Simulation summary

amorphous InGaZnO4 (cooled at 270 K/ps), O atom (bonded to 2 In and 1 Ga; 3.69 Å from the defect) at an O vacancy holding two H (charge +2; as one H on metal and a hydroxyl; the missing O was bonded to 2 In and 1 Ga; nearest metals Ga at 1.8 Å, In at 2.4 Å, Zn at 2.9 Å, In at 3.0 Å and In at 3.7 Å) | DFT-r2SCAN (remark: such values missed their lab check; a learned potential made the glass) | oxygen-17 quadrupolar coupling C_Q: 5.62 MHz | electric-field-gradient (EFG) asymmetry η: 0.32